According to r2SCAN, pyrochlore Ta2Cd2O7 (absolute temperature 300 K) has a phonon frequency at which cumulative κ_lat reaches 50% of the total of 101 cm⁻¹ and a phonon frequency at which cumulative κ_lat reaches 90% of the total of 347 cm⁻¹.
According to r2SCAN, BiGaPd2Ti2 in I-42d (absolute temperature 300 K) has a phonon frequency at which cumulative κ_lat reaches 50% of the total of 40 cm⁻¹ and a phonon frequency at which cumulative κ_lat reaches 90% of the total of 75 cm⁻¹.
At the r2SCAN+rVV10 level, HfNBr in Pmmn (absolute temperature 600 K) shows a phonon frequency at which cumulative κ_lat reaches 50% of the total of 89 cm⁻¹ and a phonon frequency at which cumulative κ_lat reaches 90% of the total of 514 cm⁻¹.
According to r2SCAN, WCuBa2O6 in I4/mmm (absolute temperature 300 K) has a phonon frequency at which cumulative κ_lat reaches 50% of the total of 71 cm⁻¹ and a phonon frequency at which cumulative κ_lat reaches 90% of the total of 312 cm⁻¹.